Calculated properties

Formula	Space group	System	Functional	Remark	Result
orthorhombic Mo2W	Fmmm, #69	-	optB86b-vdW	-	electronic density of states near the Fermi level (within about 0.2 eV) 0.580 states/eV per atom; average electron speed at the Fermi level 7.345 10⁵ m/s
trigonal ordered Ta0.25Nb0.75Se2	P3m1, #156	neutral Se(i), 36-atom host supercell, chemical potentials taken from the elemental phases	MACE-MPA-0 (machine-learned potential)	doubtful: it includes the strain energy of another functional's geometry	ΔEf 2.50 eV
monoclinic AlAgSeTe	Cc, #9	(0 1 0) facet, slab thickness = 4.4 Å	PBE	-	mean distance to the closest neighbouring atom 2.505 angstrom; vertical distance between the film's topmost and bottommost nuclei 3.748 angstrom; min. internuclear distance 2.369 angstrom
trigonal SnLi2N2	P-3m1, #164	(11-20) facet, slab thickness = 9.8 Å	rVV10	doubtful: it includes the strain energy of another functional's geometry	surface formation energy 1.51 J/m^2